First-principles data

When MnCo2Al (Fm-3m) is calculated with PET-OMat-S (machine-learned potential), the incompressibility is 209 GPa.
When BaLuO6I (P312) is calculated with DFT-r2SCAN, the average volume per atom is 16.5 Å³/atom.
We ran DFT-r2SCAN on Zr2TiCo3Cu6 (Cmmm) and found that its density of electronic states g(E) within roughly 0.4 eV on either side of the Fermi level is 0.374 states/eV per atom and its energy relative to the Fmmm ordering is 1.112 meV/atom.
When Lu2SnO (P4/nmm) is calculated with SevenNet-0 (machine-learned potential) (remark: without LO-TO splitting), the ω_max(Γ) is 351 cm⁻¹.
We ran DFT-HSE06 on BeMg2SeTe2 (Imm2) and found that its computed lowest direct band-gap energy E_dir is 2.529 eV and its median photon energy of the optical transitions is 6.268 eV.
When CoAgCu2Al6 (P3m1) is calculated with PET-OMat-S (machine-learned potential), the lowest optical phonon frequency at Γ (imaginary shown as negative) is 74.63 cm⁻¹.
When chalcopyrite CuGaS2 (I-42d) is calculated with PBE0-1/3, the computed bandgap energy is 3.61 eV. In experiments on CuGaS2 (I-42d), the band gap is 2.38 eV (chalcopyrite, 298 K).
When Sr2RuAlO6 (Fm-3m) is calculated with DFT-HSE06 (remark: not the ground state), the maximum site-projected spin moment is 2.065 μ_B.